hexagonal Hf5NiSn3 (space group P6_3/mcm, no. 193) by DFT-LDA => bulk elastic modulus 137 GPa
cubic ordered Sn0.75Ge0.25Te (space group Pm-3m, no. 221) by r²SCAN+rVV10 => bulk elastic modulus 48 GPa
Cs10Mo6N15 (space group R-3c) by DFT (r2SCAN) => bulk elastic modulus 45 GPa
1T-chromium diselenide by r²SCAN+U+rVV10 => bulk elastic modulus 48 GPa
orthorhombic Ti4BN2 (space group Cmcm, no. 63) by DFT (r2SCAN) => bulk elastic modulus 229 GPa
monoclinic Sc3ZrO (space group Cm, no. 8) by r²SCAN+rVV10 => bulk elastic modulus 92 GPa
β-Mn-type Mo3Al2C by DFT (r2SCAN) => bulk elastic modulus 232 GPa [observed: bulk modulus 221 GPa (β-Mn type, polycrystal, 298 K, Birch equation of state fit, high-pressure XRD)]
triclinic Sc7Al8TaF48 (space group P-1, no. 2) by DFT (r2SCAN) => bulk elastic modulus 24 GPa